Calculated properties

Task: estimate the r²SCAN result for Ti₆SnN₃ (No. 194).
Answer: formation energy -1.3 eV per atom

Q: What does r²SCAN give for ZrOsB (No. 141)?
A: The formation energy is -0.4 eV per atom.